DFT results

compound, space group, case, method, remark, result
Mn2FeCoN4, "I-4, No. 82", "Cu_Co, 1/4 substitution", r2SCAN meta-GGA, -, density of states within about 0.4 eV of the Fermi level 0.662 states/eV per atom
KSmS2, R-3m, -, r2SCAN meta-GGA, -, net moment 1.25 μB/atom
RbLiRuF6(11-20) slab, "P312, No. 149", thickness t = 7.9 Å, DFT (PBEsol), -, net moment 0.37 μB/atom
Hf4GaSnN2, P-6m2, "Nb substituting for Hf (site 2 of 2), 1 in 16", HSE06 hybrid DFT, -, density of states within about 0.4 eV of the Fermi level 0.305 states/eV per atom
AgSbSeS2, Cm, -, r2SCAN meta-GGA, -, density 4.834 g/cm³; mean distance to the nearest neighbour 2.499 Å; lattice constant a 14.63 Å; lattice constant b 3.844 Å; lattice constant c 9.767 Å; β of the conventional cell 111.2 °
TiTa3Mn8, P3m1, "neutral Mn vacancy (site 1 of 4), 36-atom cell, from the pure elements", PET-OMat-S (machine-learned potential), -, defect formation energy 2.48 eV
CrPdAs, "Pnma, No. 62", -, DFT (PBEsol), -, volume 14.8 Å³/atom
ScHf3Al8, "P3m1, No. 156", "Si_Al (site 3 of 4), 1/24 substitution", r2SCAN meta-GGA, -, lattice constant a 5.231 Å; lattice constant c 8.686 Å; mean distance from the doped site to its 6 nearest neighbours 2.627 Å; change in volume per atom -0.699 %
WCrMn4, F-43m, "Cu substituting for Cr, 1 in 4", SOGGA11, -, substitution energy 0.50 eV
L12 CrPt3, Pm-3m, "(111) surface, 8.9 Å film", MVS, doubtful, work function 4.91 eV
SnGe, R3m, -, BEEF-vdW, -, density of states within about 0.4 eV of the Fermi level 0.068 states/eV per atom
ZrPd6Au2, "C2/m, No. 12", -, TASK, -, density of states within about 0.2 eV of the Fermi level 0.339 states/eV per atom
yttrium tetraboride, "P4/mbm, No. 127", "S_B (site 2 of 3), doped with 3.12% sulfur", r2SCAN meta-GGA, -, lattice constant a 7.130 Å; lattice constant c 4.066 Å; mean distance from the doped site to its 3 nearest neighbours 1.873 Å; change in volume per atom 1.984 %
Hf2TiGeO8, "Pmmm, No. 47", "In_Ti, 1/4 substitution", PET-OMat-S (machine-learned potential), -, substitution energy 5.81 eV
Rb2AgRhCl6, "P-3m1, No. 164", -, r2SCAN meta-GGA, -, mean electron mass 1.41 m_e
Cu2SnTe3, Imm2, -, HSE06 hybrid DFT, -, density of states within about 0.4 eV of the Fermi level 0.054 states/eV per atom
Nb2Ru, P-3m1, "(10-10) surface, 3.9 Å film", DFT (PBEsol), -, work function 4.09 eV
ScCuO2, -, "(11-20)-oriented film, thickness of about 10 Å, with substitution of the outermost Sc by Y", DFT (PBEsol), -, ionization energy 3.35 eV
gallium antimonate, "Pnc2, No. 30", -, r2SCAN meta-GGA, -, volume 10.6 Å³/atom
SrCa2Al, -, "(110)-oriented film, thickness: approx. 8 Å, indexing: ordered cell", AM05, -, work function 1.93 eV
Ca2PdAl3, "R-3m, No. 166", "neutral Al_Ca, cell size N_atoms = 24", optB88-vdW, -, density of states within about 0.4 eV of the Fermi level 0.487 states/eV per atom
Ta3Mo2Rh(0 1 0) slab, "Cmmm, No. 65", thickness t = 13.4 Å, PET-OMAD-S (machine-learned potential), -, surface energy 3.30 J/m2
FeC6Sn2N6, P-3, -, DFT-LDA, -, mean electron mass 3.04 m_e
MgCuP(10-10) slab, "P6_3mc, No. 186", thickness t = 10.2 Å, PET-OMat-S (machine-learned potential), -, surface energy 0.86 J/m2